First-principles data

Within HSE06 hybrid DFT, the (10-10) SrZnNiF6 surface in No. 163 (terminated by 4 F over ZnNi, from the bulk band edges) is found to have an electron affinity (EA) of 1.90 eV.
The (010) surface of Ag2SnTeS2 in Cmc21 (ending in 2 Ag over 2 S, from the bulk band edges) was studied in r2SCAN+rVV10, where its electron affinity (EA) equals 5.00 eV.
the (110) YVO4 surface in No. 141 (terminated by 2 O over YV, from the bulk band edges) was studied in r2SCAN meta-GGA, where its electron affinity (EA) equals 4.80 eV.
the (001) Ag2ZnF5 surface in No. 9 (terminated by F over Ag, from the bulk band edges) was studied in r2SCAN meta-GGA, where its electron affinity (EA) equals 6.99 eV.
the (001) K2NdP2S7 surface in No. 14 (terminated by KS over P, from the bulk band edges) was studied in HSE06 hybrid DFT (remark: 4f levels left out), where its electron affinity (EA) equals 2.80 eV.
the (10-14) ScGa(BO3)2 surface in No. 148 (terminated by O over O and ScGaB2O2, from the bulk band edges) was studied in HSE06 hybrid DFT, where its electron affinity (EA) equals 2.24 eV.
The (14-50) surface of BaGeF6 in R-3 (ending in F (out of BaGeF2) over half a plane of F, half a plane of F, BaGeF (out of BaGeF2) and 2 F, from the bulk band edges) was studied in HSE06 hybrid DFT, where its electron affinity (EA) equals 2.22 eV.
the (100) ordered Ga0.5Al1.5O3 surface in No. 2 (terminated by 2 O over 2 Al, from the bulk band edges) was studied in HSE06 hybrid DFT, where its electron affinity (EA) equals 3.42 eV.
A (111) slab of TlMoO2(PO4) in No. 70 (terminated by O over O and TlO, from the bulk band edges) was studied in r2SCAN meta-GGA, where its electron affinity (EA) equals 4.90 eV.
Within r2SCAN meta-GGA, the (30-1) YSc3O6 surface in No. 11 (terminated by 2 O over O, from the bulk band edges) is found to have an electron affinity (EA) of 3.47 eV.
the (21-30) wurtzite CdS surface (terminated by CdS over CdS, from the bulk band edges) was studied in HSE06 hybrid DFT, where its electron affinity (EA) equals 4.45 eV. Measurements on CdS (P63mc) find an electron affinity of 4.5 eV (approximate value).
Within HSE06 hybrid DFT, the (10-10) barium tetragermanate-type BaSi4O9 surface in No. 150 (terminated by 2 O over O, from the bulk band edges) is found to have an electron affinity (EA) of 2.25 eV.